Within PBEsol on HSE06 geometries, carbon on a lattice site next to a germanium vacancy in diamond-cubic germanium in Fd-3m (at the measured lattice, charge -3, spin 1/2, about Cs symmetry, nucleus: Ge with 4 Ge at 2.45 Å, 6.43 Å from the atom with the most spin, mean of 3 alike) (remark: the isotropic part lacks core polarization) is found to have a ⁷³Ge Fermi contact hyperfine interaction of -1.15 MHz and a b(⁷³Ge) (hyperfine tensor with A∥ = a + 2b) of -0.69 MHz.
Pt on Si's site in zinc-blende SiGe in F-43m (an ordered alloy, charge +1, spin 1/2, about C3v symmetry, nucleus: Ge with 4 Si at 2.40 Å, 6.01 Å from the atom with the most spin, mean of 3 alike) was studied in DD-PBE0 on HSE06 geometries (remark: sensitive to the k-mesh; the isotropic part lacks core polarization), where its ⁷³Ge Fermi contact hyperfine interaction equals -6.68 MHz and its b(⁷³Ge) (hyperfine tensor with A∥ = a + 2b) equals -1.71 MHz.
An aluminum substitutional on germanium next to hydrogen at an interstitial site in quartz-type germanium oxide (charge +1, spin 1/2, about C1 symmetry, nucleus: Ge with 4 O at 1.73 to 1.75 Å, 4.02 Å from the atom with the most spin) was studied in HSE06 (remark: HSE06, which gave the structure, may spread the hole too far; the isotropic part lacks core polarization), where its ⁷³Ge Fermi contact hyperfine interaction equals 3.81 MHz and its b(⁷³Ge) (hyperfine tensor with A∥ = a + 2b) equals -0.15 MHz.